Simulation summary

Calculations on Mg₂Pd₃Ag (Cmmm, No. 65) with r²SCAN yield an ε2 at 0.5 eV excluding the intraband (Drude) term of 36, an ε2 at 0.75 eV excluding the intraband (Drude) term of 21, an ε2 at 1 eV excluding the intraband (Drude) term of 18, an ε2 at 1.25 eV excluding the intraband (Drude) term of 18, an ε2 at 1.5 eV excluding the intraband (Drude) term of 17 and an ε2 at 2 eV excluding the intraband (Drude) term of 13. Calculations on Ca2LaAu2 (P21/m) with r²SCAN yield an ε2 at 3 eV excluding the intraband (Drude) term of 5.1 and an ε2 at 5 eV excluding the intraband (Drude) term of 4.8. Calculations on Ti2Pt3Cu4 (C2/m) with r²SCAN yield an ε2 at 0.5 eV excluding the intraband (Drude) term of 38, an ε2 at 0.75 eV excluding the intraband (Drude) term of 30, an ε2 at 1 eV excluding the intraband (Drude) term of 25, an ε2 at 1.25 eV excluding the intraband (Drude) term of 23, an ε2 at 1.5 eV excluding the intraband (Drude) term of 24 and an ε2 at 2 eV excluding the intraband (Drude) term of 32. With r²SCAN, we obtain for TaV₂Ir (P4₂/mmc, No. 131) an ε2 at 3 eV excluding the intraband (Drude) term of 17 and an ε2 at 5 eV excluding the intraband (Drude) term of 11.